When titanium(III) phosphide (No. 194) is calculated with DFT-r2SCAN, the phonon-limited resistivity at 300 K along the most conductive direction (r2SCAN, with any spin-orbit correction) is 24.80 μΩ cm.
We ran HSE06, on the structure from r²SCAN+U on orthorhombic CaMoO3 and found that its optical permittivity ε_opt is 6.62.
We ran DFT-r2SCAN on a (100)-oriented PrFeGe3 surface (No. 107) and found that its work function Φ is 3.79 eV.
When YCo3 (No. 194) (no spin) is calculated with DFT-r2SCAN, the volumetric mass density is 8.05 g/cm^3, the cohesive energy is 4.44 eV per atom and the electronic DOS g(EF) is 1.364 per eV per atom.
When Y11Ag4In9 (No. 65) is calculated with DFT-r2SCAN, the magnetic moment is 0.00 μ_B/atom.
When ZnIn2SnP4 (No. 82) is calculated with DFT-r2SCAN, the magnetic moment is 0.00 μ_B/atom.
We ran r²SCAN, from the Fermi surface on PrMn2Si2 (No. 139) and found that its average plasma frequency is 2.47 eV.
As measured, ZnAl2O4 (Fd-3m) has a formation enthalpy of -2071 kJ/mol (298 K). We ran DFT-r2SCAN on zinc aluminate spinel and found that its formation enthalpy is -2.91 eV per atom.
We ran Boltzmann equation in the hybrid HSE06+D3 on ZnAlSbTe (No. 160) (temperature: 300) and found that its average κL at 300 K (HSE06, BTE) is 18.00 W/mK, its HSE06 Boltzmann-transport lattice thermal conductivity κl along the poorest-conducting direction at 300 K is 16.91 W/mK, its κL,max/κL,min at 300 K (HSE06, BTE) is 1.10, its average phonon broadening relative to mode frequency at 300 K from the BTE with the HSE06 hybrid functional is 0.64 % and its wave-like tunneling fraction of κL at 300 K from the Boltzmann transport equation with HSE06 is 0.32 %.
When Cd3SiO5 (P4/nmm) is calculated with DFT-r2SCAN, the formation enthalpy is -1.89 eV per atom.
We ran r²SCAN+rVV10 on AuScS2 (No. 166) and found that its volume is 22.4 Å3/atom.
We ran DFT-r2SCAN on Ba6ZrS8 (No. 225) and found that its largest eigenvalue of κ_lat (r2SCAN, phonon BTE, T = 300 K) is 2.42 W/mK.
When a (110)-oriented TiW2Re surface (No. 216) is calculated with DFT-r2SCAN, the surface formation energy is 3.29 J m-2.
We ran derived from AMSET without the carriers' screening of phonons (r²SCAN's bands fitted to HSE06's, with spin-orbit coupling), and from the phonons' Boltzmann equation (r²SCAN) on trisodium antimonate (No. 13) and found that its dimensionless figure of merit at 900 K, optimised over electron concentration, with the phonon thermal conductivity scaled from 300 K is 0.119.
We ran r²SCAN+DMFT at 600 K with no U on the anions, paramagnetic, from the conductivity under 0.5 eV on δ′-dititanium nitride and found that its DMFT plasma frequency from the optical conductivity below 0.5 eV is 3.53 eV.
We ran DFT-r2SCAN on Gd3BiO3 (No. 12) and found that its phonon mean free path at which the normalized cumulative κL reaches 0.5 (BTE with r2SCAN, T = 300 K) is 26.7 nm and its 4-phonon to total scattering rate ratio for heat-carrying modes (phonon BTE, r2SCAN, 300 K) is 9.5 %.